{"compound": "iron nickel boride (Fe2NiB2)", "space_group": "#127", "system": "Pt incorporated on the Ni sublattice, substituted fraction x = 1/8", "method": "DFT-r2SCAN", "remark": "doubtful: it includes the strain energy of another functional's geometry", "substitution energy [eV]": 0.67}
{"compound": "Ge2 Si4 Sn1", "space_group": "#5", "system": "Al incorporated on the Si sublattice (site 2 of 8), substituted fraction x = 1/16", "method": "MACE-MPA-0 (machine-learned potential)", "substitution energy [eV]": 0.20}
{"compound": "yttrium indium nitride (Y2InN)", "space_group": "#166", "system": "C incorporated on the N sublattice, substituted fraction x = 1/7", "method": "OFR2", "remark": "doubtful: it includes the strain energy of another functional's geometry", "substitution energy [eV]": 2.46}
{"compound": "CsCl-type RhIn", "space_group": "Pm-3m", "system": "Si substituting for Rh, 1 in 16", "method": "DFT (LDA)", "remark": "doubtful: it includes the strain energy of another functional's geometry", "substitution energy [eV]": 2.48}
{"compound": "layered LiNbO2", "system": "Ag incorporated on the Nb sublattice, substituted fraction x = 1/8", "method": "DFT-PBEsol", "remark": "doubtful", "substitution energy [eV]": 6.44}
{"compound": "scandium zirconium nitride (ScZr4N4)", "space_group": "#87", "system": "Y incorporated on the Sc sublattice, substituted fraction x = 1/4", "method": "MS-B86bl", "remark": "doubtful: it includes the strain energy of another functional's geometry", "substitution energy [eV]": 0.47}
{"compound": "stannite Cu2ZnGeS4", "system": "Pb incorporated on the Ge sublattice, substituted fraction x = 1/4", "method": "DFT-r2SCAN", "substitution energy [eV]": 0.96}
{"compound": "Hf4ZnN3", "space_group": "P63/mmc", "system": "Cd substituting for Zn, 1 in 6", "method": "BEEF-vdW", "remark": "doubtful: it includes the strain energy of another functional's geometry", "substitution energy [eV]": 0.34}
{"compound": "zirconium selenide (ZrSe2)", "space_group": "#29", "system": "Cl incorporated on the Se sublattice (4-fold site), substituted fraction x = 1/16", "method": "DFT-r2SCAN", "substitution energy [eV]": 0.07}
{"compound": "intermetallic SrZn2Al6", "space_group": "#123", "system": "Ba incorporated on the Sr sublattice, substituted fraction x = 1/4", "method": "optB88-vdW", "remark": "doubtful: it includes the strain energy of another functional's geometry", "substitution energy [eV]": 0.30}
{"compound": "SiGe", "space_group": "Pmm2", "system": "Co substituting for Si (site 3 of 5), 1 in 16", "method": "DFT-r2SCAN", "substitution energy [eV]": 1.75}
{"compound": "calcium gallium oxide (CaGa4O7)", "space_group": "#15", "system": "Pb incorporated on the Ga sublattice (site 2 of 2), substituted fraction x = 1/8", "method": "DFT-HSE06", "remark": "doubtful: it includes the strain energy of another functional's geometry", "substitution energy [eV]": 4.20}
{"compound": "CaPt7Bi2P2", "space_group": "I4/mmm", "system": "Cu substituting for Pt (12-fold site), 1 in 14", "method": "DFT-HSE06", "substitution energy [eV]": 0.89}
{"compound": "calcium gold aluminum germanide (Ca3AuAl3Ge2)", "space_group": "#157", "system": "Tl incorporated on the Al sublattice, substituted fraction x = 1/9", "method": "DFT-HSE06", "substitution energy [eV]": 0.67}
{"compound": "tantalum oxide (Ta2O5)", "space_group": "#65", "system": "Zr incorporated on the Ta sublattice, substituted fraction x = 1/8", "method": "DFT-PBEsol", "substitution energy [eV]": 0.73}
{"compound": "hexagonal CrSi2", "system": "Fe incorporated on the Si sublattice, substituted fraction x = 1/18", "method": "TM", "remark": "doubtful: it includes the strain energy of another functional's geometry", "substitution energy [eV]": 1.53}
{"compound": "Sc3 Si1 Te2", "space_group": "#12", "system": "Zn incorporated on the Si sublattice, substituted fraction x = 1/6", "method": "DFT-HSE06", "substitution energy [eV]": 1.85}
{"compound": "cobalt chloride (CoCl3)", "space_group": "#12", "system": "Sn incorporated on the Co sublattice, substituted fraction x = 1/8", "method": "rVV10", "remark": "doubtful", "substitution energy [eV]": -0.57}
{"compound": "15R-ZnS", "system": "Br incorporated on the S sublattice (site 1 of 5), substituted fraction x = 1/15", "method": "rev-vdW-DF2", "remark": "doubtful: it includes the strain energy of another functional's geometry", "substitution energy [eV]": 1.90}
{"compound": "TaS2", "space_group": "R-3m", "system": "Ag substituting for Ta, 1 in 8", "method": "HSE06+D3(BJ)", "substitution energy [eV]": 4.75}
{"compound": "hafnium niobium nitride (Hf5NbN6)", "space_group": "#155", "system": "Ti incorporated on the Hf sublattice (site 2 of 2), substituted fraction x = 1/20", "method": "r²SCAN+SOC", "remark": "doubtful: it includes the strain energy of another functional's geometry", "substitution energy [eV]": 0.30}
{"compound": "Ti3GaC", "space_group": "C2/m", "system": "Mg substituting for Ti (next to 1 C), 1 in 18", "method": "PET-OMAD-S (machine-learned potential)", "substitution energy [eV]": 1.25}
{"compound": "ScCuZrSe4", "space_group": "Imma", "system": "Ti substituting for Sc, 1 in 4", "method": "WC", "remark": "doubtful: it includes the strain energy of another functional's geometry", "substitution energy [eV]": 1.46}
{"compound": "gold indium bismuth antimonide (Au4InBiSb2)", "space_group": "#139", "system": "Pb incorporated on the Bi sublattice, substituted fraction x = 1/4", "method": "DFT-PBEsol", "substitution energy [eV]": 0.01}
{"compound": "intermetallic Au2Ag", "space_group": "#139", "system": "Cd incorporated on the Ag sublattice, substituted fraction x = 1/9", "method": "MACE-MPA-0 (machine-learned potential)", "substitution energy [eV]": -0.31}
{"compound": "YScIn6", "space_group": "P4/mmm", "system": "Pb substituting for In (next to 8 In and 4 Y), 1 in 24", "method": "SevenNet-0 (machine-learned potential)", "substitution energy [eV]": 0.18}
{"compound": "PdNb2S6", "space_group": "C2/m", "system": "Ti substituting for Nb, 1 in 6", "method": "TM", "remark": "doubtful: it includes the strain energy of another functional's geometry", "substitution energy [eV]": -0.07}
{"compound": "intermetallic Mg2Ni3In3", "space_group": "#193", "system": "Cd incorporated on the In sublattice, substituted fraction x = 1/12", "method": "mBEEF", "remark": "doubtful: it includes the strain energy of another functional's geometry", "substitution energy [eV]": 0.56}
{"compound": "ZrCu2Zn10", "space_group": "P-1", "system": "Au substituting for Zn (10-fold site), 1 in 20", "method": "SevenNet-0 (machine-learned potential)", "substitution energy [eV]": -0.57}
{"compound": "Hg1 In2 Se2 Te2", "space_group": "#5", "system": "Zn incorporated on the In sublattice (site 1 of 2), substituted fraction x = 1/10", "method": "r²SCAN+SOC", "remark": "doubtful: it includes the strain energy of another functional's geometry", "substitution energy [eV]": 0.78}
{"compound": "Cl1 H1 Sc1", "space_group": "#166", "system": "W incorporated on the Sc sublattice, substituted fraction x = 1/8", "method": "HSE06+D3(BJ)", "substitution energy [eV]": 6.07}
{"compound": "As2 Ga7 Sb5", "space_group": "#8", "system": "Sn incorporated on the Sb sublattice (site 5 of 5), substituted fraction x = 1/15", "method": "GAM", "remark": "doubtful: it includes the strain energy of another functional's geometry", "substitution energy [eV]": 0.90}